Simulation summary

- Hf3ZrPt2 (space group P4mm): r2SCAN meta-GGA intensity reflection coefficient at 450 nm 54 %, intensity reflection coefficient at 550 nm 60 %, intensity reflection coefficient at 633 nm 59 %, intensity reflection coefficient at 650 nm 58 %
- Au2 In1 Tb1 (space group No. 225): r2SCAN meta-GGA intensity reflection coefficient at 450 nm 50 %, intensity reflection coefficient at 550 nm 75 %, intensity reflection coefficient at 633 nm 80 %, intensity reflection coefficient at 650 nm 81 %
- SrPtGaGe2 (space group I-4m2): r2SCAN meta-GGA intensity reflection coefficient at 450 nm 53 %, intensity reflection coefficient at 550 nm 54 %, intensity reflection coefficient at 633 nm 56 %, intensity reflection coefficient at 650 nm 56 %
- Ge1 La1 Ni2 (space group No. 194): r2SCAN meta-GGA intensity reflection coefficient at 450 nm 43 %, intensity reflection coefficient at 550 nm 51 %, intensity reflection coefficient at 633 nm 53 %, intensity reflection coefficient at 650 nm 53 %
- Al1 Ca1 Si1 Zn2 (space group No. 119): r2SCAN meta-GGA intensity reflection coefficient at 450 nm 61 %, intensity reflection coefficient at 550 nm 60 %, intensity reflection coefficient at 633 nm 51 %, intensity reflection coefficient at 650 nm 49 %
- Al1 Mg1 Sc2 (space group No. 225): r2SCAN meta-GGA intensity reflection coefficient at 450 nm 53 %, intensity reflection coefficient at 550 nm 59 %, intensity reflection coefficient at 633 nm 57 %, intensity reflection coefficient at 650 nm 58 %
- Cu3 La1 Si1 (space group No. 63): r2SCAN meta-GGA intensity reflection coefficient at 450 nm 42 %, intensity reflection coefficient at 550 nm 52 %, intensity reflection coefficient at 633 nm 65 %, intensity reflection coefficient at 650 nm 66 %
- Au1 Cu3 Ge4 Y2 (space group No. 115): r2SCAN meta-GGA intensity reflection coefficient at 450 nm 55 %, intensity reflection coefficient at 550 nm 53 %, intensity reflection coefficient at 633 nm 55 %, intensity reflection coefficient at 650 nm 55 %
- Pd1 Sr2 Zn3 (space group No. 25): r2SCAN meta-GGA intensity reflection coefficient at 450 nm 64 %, intensity reflection coefficient at 550 nm 64 %, intensity reflection coefficient at 633 nm 61 %, intensity reflection coefficient at 650 nm 61 %
- Hf6 Mn1 Zn5 (space group No. 71): r2SCAN meta-GGA intensity reflection coefficient at 450 nm 53 %, intensity reflection coefficient at 550 nm 56 %, intensity reflection coefficient at 633 nm 55 %, intensity reflection coefficient at 650 nm 56 %
- Nb2 Ru3 Zn2 (space group No. 12): r2SCAN meta-GGA intensity reflection coefficient at 450 nm 58 %, intensity reflection coefficient at 550 nm 56 %, intensity reflection coefficient at 633 nm 57 %, intensity reflection coefficient at 650 nm 57 %
- Ca5 In1 Mg2 (space group No. 55): r2SCAN meta-GGA intensity reflection coefficient at 450 nm 59 %, intensity reflection coefficient at 550 nm 67 %, intensity reflection coefficient at 633 nm 67 %, intensity reflection coefficient at 650 nm 69 %
- Ge1 Mn2 Ni3 (space group No. 166): r2SCAN meta-GGA intensity reflection coefficient at 450 nm 52 %, intensity reflection coefficient at 550 nm 57 %, intensity reflection coefficient at 633 nm 57 %, intensity reflection coefficient at 650 nm 58 %
- Au1 Mg2 Pd5 (space group No. 139): r2SCAN meta-GGA intensity reflection coefficient at 450 nm 59 %, intensity reflection coefficient at 550 nm 55 %, intensity reflection coefficient at 633 nm 57 %, intensity reflection coefficient at 650 nm 57 %
- Ag1 Pd3 (space group No. 139): r2SCAN meta-GGA intensity reflection coefficient at 450 nm 59 %, intensity reflection coefficient at 550 nm 65 %, intensity reflection coefficient at 633 nm 67 %, intensity reflection coefficient at 650 nm 67 %
- Nb2 Se1 (space group No. 12): r2SCAN meta-GGA intensity reflection coefficient at 450 nm 49 %, intensity reflection coefficient at 550 nm 53 %, intensity reflection coefficient at 633 nm 53 %, intensity reflection coefficient at 650 nm 54 %
- Ag1 Rh2 Y5 (space group No. 140): r2SCAN meta-GGA intensity reflection coefficient at 450 nm 49 %, intensity reflection coefficient at 550 nm 53 %, intensity reflection coefficient at 633 nm 56 %, intensity reflection coefficient at 650 nm 56 %
- Pd8ZnSi2 (space group C2/m): r2SCAN meta-GGA intensity reflection coefficient at 450 nm 52 %, intensity reflection coefficient at 550 nm 55 %, intensity reflection coefficient at 633 nm 56 %, intensity reflection coefficient at 650 nm 56 %
- Zr10GeSb6 (space group P-31m): r2SCAN meta-GGA intensity reflection coefficient at 450 nm 45 %, intensity reflection coefficient at 550 nm 48 %, intensity reflection coefficient at 633 nm 52 %, intensity reflection coefficient at 650 nm 53 %
- Al2 Ga1 Mg5 (space group No. 63): r2SCAN meta-GGA intensity reflection coefficient at 450 nm 88 %, intensity reflection coefficient at 550 nm 88 %, intensity reflection coefficient at 633 nm 87 %, intensity reflection coefficient at 650 nm 87 %
- Hf2CuN (space group Cmcm): r2SCAN meta-GGA intensity reflection coefficient at 450 nm 49 %, intensity reflection coefficient at 550 nm 52 %, intensity reflection coefficient at 633 nm 59 %, intensity reflection coefficient at 650 nm 58 %
- Rh1 Y1 Zn3 (space group No. 11): r2SCAN meta-GGA intensity reflection coefficient at 450 nm 51 %, intensity reflection coefficient at 550 nm 56 %, intensity reflection coefficient at 633 nm 60 %, intensity reflection coefficient at 650 nm 60 %
- La1 Mg2 (space group No. 194): r2SCAN meta-GGA intensity reflection coefficient at 450 nm 62 %, intensity reflection coefficient at 550 nm 69 %, intensity reflection coefficient at 633 nm 69 %, intensity reflection coefficient at 650 nm 68 %
- O2 Rh1 Sr1 (space group No. 63): r2SCAN meta-GGA intensity reflection coefficient at 450 nm 15 %, intensity reflection coefficient at 550 nm 27 %, intensity reflection coefficient at 633 nm 33 %, intensity reflection coefficient at 650 nm 33 %